Simulation summary

Crystal	System	Method	Remark	Result
hydroxylated α-Al2O3 (0001) facet with bridge-bonded OH at a surface concentration of 15.3/nm²	Al atom (bonded to 2 C and Cl, and to O of the surface) of intact adsorbed AlMe2Cl, coverage 0.73 per nm²	HSE06 ΔSCF on r²SCAN+rVV10 geometries	not checked against measurements	Al 2p3/2 core-level shift with respect to Al bound to 2 C and Cl in gaseous dimethylaluminum chloride -2.96 eV
clean (110)-oriented RuAl surface	surface Al atom (bonded to 6 Ru and 2 Al, and to Hf of the adsorbate; 0.3 Å below the adsorbate-free surface's top heavy atom) beside intact adsorbed HfCl4, coverage 1.00 per nm²	PBEsol ΔSCF on r²SCAN+rVV10 geometries	its lab check passed, but had no case like this; at best metastable, as a reacted form is lower	Al 2p3/2 core-level shift with respect to the substrate line -0.41 eV